First-principles data

We ran PBEsol on NaBrF2 in P63/mmc (remark: without LO-TO splitting) and found that its highest optical phonon frequency at Γ is 521 cm⁻¹. We ran PBEsol on InGa4P5 in R3m (+2% uniaxial strain along [0001], other dimensions held) (remark: doubtful) and found that its ε$_s$ is 13.5. We ran HSE06 on LiAgP$_2$ in C2/m and found that its ΔH$_f$ is -0.26 eV per atom. We ran PBEsol on CsCaP in P4/nmm (at 2 GPa) (remark: without LO-TO splitting) and found that its highest optical phonon frequency at Γ is 266 cm⁻¹. We ran optPBE-vdW on TaRu$_3$ in Pm$\bar{3}$m and found that its mean density of states in a window of roughly ±0.4 eV centred on E$_F$ is 1.172 states/eV per atom. When TaNb$_3$Ni$_2$ in Amm2 (-2.4% biaxial strain in the (100) plane) is calculated with BEEF-vdW, the mean atomic volume is 15.6 Å3/atom. We ran HSE06 on TlNaTeBr$_4$Cl$_2$ in C2 (remark: without LO-TO splitting) and found that its highest optical phonon frequency at Γ is 249 cm⁻¹. We ran r²SCAN on HfZr5Al3N3 in Cm (on the lattice of HfZr5Ga3N3) and found that its min. optical phonon freq. at Γ (imag. as negative) is 89.32 cm⁻¹. We ran WC on TaW$_3$Mo$_4$ in Pmmm (remark: doubtful: it includes the strain energy of another functional's geometry) and found that its ΔH$_f$ is -0.08 eV per atom. We ran HISS on TiGeSi in Imm2 and found that its mean density of states in a window of roughly ±0.2 eV centred on E$_F$ is 0.320 states/eV per atom and its Fermi-surface average of v$_F$ is 8.526 10⁵ m/s. We ran PBEsol on CoNiCuAl$_3$ in P3m1 and found that its mean atomic volume is 11.9 Å3/atom. When CdInAlSe$_3$Te in P1 (+2.4% uniaxial strain along [100]) is calculated with PBEsol (remark: without LO-TO splitting), the highest optical phonon frequency at Γ is 351 cm⁻¹.